First-principles data

Task: estimate the r²SCAN result for monoclinic Ag$_{3}$P$_{11}$ (Cm) (under 3 GPa pressure).
Answer: calculated E$_{gap}$ 0.89 eV

Q: What does PBEsol+DMFT give for cubic MnAu$_{2}$Ga (Fm$\bar{3}$m) (lattice fixed to that of MnRh$_{2}$Ga)?
A: The maximum PM-phase persistent d-shell moment is 3.411 Bohr magnetons and the maximum instantaneous local moment of a d shell is 3.561 Bohr magnetons.